First-principles data

compound	space group	case	theory	remark	result
α-Al2O3	R-3c	Ga on Al's site next to Y on Al's site, charge -1, spin 1/2, about C1 symmetry, nucleus: Ga with 4 O at 1.88 to 2.23 Å, part of the defect and with the most spin	PBEsol on HSE06 geometries	this charge is never the stable one	N↑ − N↓ in the atom's Voronoi cell 0.368 electrons
4H-SiC	-	vanadium-for-Si substitution neighboring a B-for-Si substitution, 4H polytype, charge -1, spin 1/2, on the hexagonal site of Si and the quasi-cubic site of Si, about C1 symmetry, nucleus: Si with 4 C at 1.88 to 1.90 Å, 3.01 Å from the atom with the most spin	PBEsol on HSE06 geometries	-	N↑ − N↓ in the atom's Voronoi cell 0.007 electrons
baddeleyite-type HfO2	-	Y-for-Hf substitution neighboring a N-for-O substitution, charge -1, spin 1/2, on the O site with 4 Hf at a mean 2.20 Å, about C1 symmetry, nucleus: Hf with 6 O at 2.06 to 2.24 Å and 1 N at 2.22 Å, 2.22 Å from the atom with the most spin	DD-PBE0 on HSE06 geometries	this charge is never the stable one	N↑ − N↓ in the atom's Voronoi cell -0.007 electrons
HfZrO4	Pc	Mn on Hf's site, polar orthorhombic phase, Hf and Zr in alternate (001) planes, charge +1, spin 2, about C1 symmetry, nucleus: Hf with 7 O at 2.02 to 2.35 Å, 3.32 Å from the atom with the most spin	DD-PBE0 on HSE06 geometries	a state with opposed spins is lower; the ground state is unsure	N↑ − N↓ in the atom's Voronoi cell 0.002 electrons
diamond cubic Si	Fd-3m	Au on Si's site next to Ga on Si's site, charge 0, spin 1, about C3v symmetry, nucleus: Ga with 3 Si at 2.39 Å and 1 Au at 2.66 Å, part of the defect, 2.66 Å from the atom with the most spin	DD-PBE0 on HSE06 geometries	the ground state is unsure	N↑ − N↓ in the atom's Voronoi cell 0.025 electrons
AlN	-	Si-for-Al substitution neighboring an O-for-N substitution, charge -1, spin 1/2, about Cs symmetry, nucleus: Si with 3 N at 1.83 to 1.96 Å, part of the defect and with the most spin	HSE06	-	N↑ − N↓ in the atom's Voronoi cell 0.264 electrons; s-orbital spin population in the atom's PAW sphere -0.012 electrons; p contribution to the site's PAW-sphere spin magnetisation 0.059 electrons; integrated d spin density inside the atomic PAW sphere 0.028 electrons
A-type La2O3	-	Zr-for-La substitution neighboring a Hf-for-La substitution, charge +1, spin 1/2, about Cs symmetry, nucleus: La with 7 O at 2.39 to 2.65 Å, 4.0 Å from the atom with the most spin, mean of 2 alike	PBEsol on HSE06 geometries	this charge is never the stable one	N↑ − N↓ in the atom's Voronoi cell 0.008 electrons
monoclinic ZrO2	P21/c	Pt-for-Zr substitution, charge +2, spin 1, about C1 symmetry, nucleus: Pt with 6 O at 1.93 to 1.98 Å, part of the defect, 1.96 Å from the atom with the most spin	PBEsol on HSE06 geometries	a lower, rearranged state exists	N↑ − N↓ in the atom's Voronoi cell 0.586 electrons